Within HSE06 on r²SCAN geometries, an O atom (bonded to 1 In and 2 Ga; 3.13 Å from the defect) at an O vacancy (charge 0; the missing O was bonded to 3 In; nearest metals In at 1.8 Å, In at 2.3 Å, In at 2.3 Å, Ga at 3.6 Å and Zn at 3.6 Å) in low-density amorphous InGaZnO4 (5.53 g/cm³) (remark: such values missed their lab check; a learned potential made the glass) is found to have an electric quadrupole coupling constant C_Q of the O-17 nucleus of 4.57 MHz.